Calculated properties

At the r2SCAN+rVV10 level, a top Zr atom (originally bonded to already come out onto the surface, 6.4 Å from its site, and has 6 F) carrying 1 CO on fluorinated monoclinic ZrO2(-111), with 18.0 F per nm² (in a rebuilt form of the surface, 1.33 nm² cell) (remark: a state may be metastable; the surface has many rebuilt forms, and lower ones may exist; the surface is metastable, as it has a lower form) shows an atomic charge of Zr from Bader analysis of 2.82 e, a summed ligand Bader charge of 0.07 e, an outward shift of the Zr atom of -0.20 Å, a smallest bond length linking the zirconium atom to the surface of 2.02 Å and a number of surface atoms still bonded to the Zr atom of 3.